DFT results

[rev-vdW-DF2] reaction Ru(Me-amd)2(CO)2* → Ru(CH3NC(CH3)NCH2)(Me-amd)(CO)2* + H* on Ru(0001) precovered with 12.6 Si per nm², 1.59 nm² cell, Me-amd: N,N'-dimethylacetamidinate (remark: this method missed its lab check on clean surfaces' barriers; the surface itself rearranges; an adsorbed state may be short-lived; the layer has a lower arrangement that the search missed; the search may have missed a lower arrangement of the layer): activation energy from the adsorbed reactant = 0.53 eV
[RPBE//rev-vdW-DF2] reaction Rh(MeCp)(chd)* → Rh(MeCp)* + chd* on Rh(211) precovered with 11.2 H per nm², 1.78 nm² cell, chd: 1,3-cyclohexadiene (remark: an adsorbate's ring lies on the surface, and has nearly left its metal; DFT didn't follow the whole path; an earlier saddle may be higher; the reactant is unbound in this method, so this means little): activation energy from the adsorbed reactant = 0.91 eV